Calculated properties

formula  space group  method  result
V2RuNi3  P4/mmm  r2SCAN  calculated band gap 0.0 eV
Cu2SiP2  I-42d  r2SCAN  volume 16 Å³/atom